Calculated properties

AgMn (No. 221) | DFT-r2SCAN (remark: not the ground state) | compression modulus: 96 GPa